With r²SCAN, we obtain for a (11-20) film of platinum monoboride (PtB) (thickness ~9 Å, Ag replacing the outermost Pt atoms) an E_vac − E_F of 3.92 eV.
Calculations on a (010)-oriented monoclinic Ca2Sr3Ba4 surface (C2/m, No. 12) (13.3 Å thick) with r²SCAN yield an E_vac − E_F of 2.53 eV.
Calculations on a (110)-oriented cubic AlAu2Ti surface (Fm-3m, No. 225) (6.8 Å thick) with r²SCAN yield an E_vac − E_F of 4.51 eV.
Calculations on a (010)-oriented monoclinic Al3Ag4 surface (Cm, No. 8) (7.4 Å thick) with HSE yield an E_vac − E_F of 4.07 eV.
With r²SCAN, we obtain for a (0001)-oriented rhombohedral Ni9Ti2Zr surface (R-3m, No. 166) (6.2 Å thick) an E_vac − E_F of 4.93 eV.
With HSE, we obtain for a (010)-oriented monoclinic ordered InAs0.25Sb0.75 surface (C2/m, No. 12) (6.2 Å thick) an E_vac − E_F of 4.33 eV.
Calculations on a (10-10)-oriented trigonal Sn7Ti10 surface (P-31m, No. 162) (14.1 Å thick) with HSE yield an E_vac − E_F of 4.49 eV.
Calculations on a (11-20)-oriented trigonal BiSnIn2Au surface (P3m1, No. 156) (9.0 Å thick) with r²SCAN yield an E_vac − E_F of 4.13 eV.
With r2SCAN+SOC, we obtain for a (11-20)-oriented rhombohedral YLaGeSe surface (R3m, No. 160) (6.3 Å thick) an E_vac − E_F of 3.32 eV.
With GGA-PBEsol, we obtain for a (110) film of YPtPdIn (about 12 Å thick, with Al for the outermost In) an E_vac − E_F of 3.54 eV.
Calculations on a (100)-oriented tetragonal Ag8Pd surface (I4/mmm, No. 139) (8.6 Å thick) with r2SCAN+SOC yield an E_vac − E_F of 4.12 eV.
Calculations on As substituting for Te (next to 3 Hf) in a sheet of Hf3SnSe6Te2 (1 in 6) with GGA-PBEsol (remark: doubtful) yield an E_vac − E_F of 5.42 eV.
Calculations on a (11-20)-oriented trigonal WTiN2 surface (P3m1, No. 156) (7.6 Å thick) with HSEsol yield an E_vac − E_F of 3.84 eV.
With HSE, we obtain for a (10-11)-oriented rhombohedral NiTaSi surface (R-3m, No. 166) (6.6 Å thick) an E_vac − E_F of 4.75 eV.
Calculations on a (010)-oriented orthorhombic AlLa2Si surface (Amm2, No. 38) (6.7 Å thick) with LDA yield an E_vac − E_F of 3.29 eV.
With HISS, we obtain for a (10-10)-oriented hexagonal AuCa6Sb2 surface (P-62m, No. 189) (14.2 Å thick) (remark: doubtful) an E_vac − E_F of 2.72 eV.
With LDA, we obtain for a (110)-oriented monoclinic OsSbTe surface (P21/c, No. 14) (8.9 Å thick) an E_vac − E_F of 4.89 eV.
With vdW-DF3-opt1, we obtain for a (111)-oriented cubic In2Mg6N surface (Fm-3m, No. 225) (20.4 Å thick) an E_vac − E_F of 3.99 eV.
With LDA, we obtain for a (110)-oriented monoclinic In3Se2S2 surface (C2/m, No. 12) (3.7 Å thick) an E_vac − E_F of 5.28 eV.
With MS-PBEl, we obtain for a (10-11)-oriented 4H-silver surface (6.6 Å thick) an E_vac − E_F of 4.31 eV. Experimentally, Ag (Fm-3m) has a work function of 4.64 eV.
Calculations on a (001)-oriented orthorhombic SnZnCa surface (Pnma, No. 62) (7.9 Å thick) with GGA-PBEsol yield an E_vac − E_F of 2.80 eV.
With GGA-PBEsol, we obtain for a (001) film of Ag4Au3 (thickness ~12 Å, Cd replacing the outermost Ag atoms) an E_vac − E_F of 4.34 eV.
Calculations on a (100)-oriented monoclinic In2Pd7Ba3 surface (C2/m, No. 12) (9.4 Å thick) with AM05 yield an E_vac − E_F of 2.77 eV.
Calculations on a (010)-oriented monoclinic WTi4 surface (P21/m, No. 11) (6.9 Å thick) with GGA-PBEsol yield an E_vac − E_F of 4.53 eV.
With r2SCAN+SOC, we obtain for the (11-20) surface of TaMoSi2C4 (P3m1) (7.8 Å film) an E_vac − E_F of 4.50 eV.
With r2SCAN+SOC, we obtain for the (11-20) surface of PtPdAgB (R3m) (6.1 Å film) an E_vac − E_F of 4.79 eV.
Calculations on a (100)-oriented monoclinic Pt7Mg3 surface (C2/m, No. 12) (20.8 Å thick) with HSE yield an E_vac − E_F of 4.15 eV.
With WC, we obtain for the (100) facet of tetragonal tin arsenide (SnAs) (I4mm, No. 107) (4.0 Å thick) an E_vac − E_F of 4.57 eV.
Calculations on the (110) surface of Ca3Pd2Ag (P4/mmm) (7.5 Å film) with HSE yield an E_vac − E_F of 3.07 eV.
Calculations on the (100) surface of Ta5Mo (C2/m) (14.7 Å film) with HSE12 yield an E_vac − E_F of 3.74 eV.
With r²SCAN, we obtain for the (010) surface of KSr2RuO5 (Immm) (9.1 Å film) (remark: not the ground state) an E_vac − E_F of 4.38 eV.
Calculations on a (001)-oriented tetragonal InAg8 surface (I4/mmm, No. 139) (6.2 Å thick) with GGA-PBEsol yield an E_vac − E_F of 4.40 eV.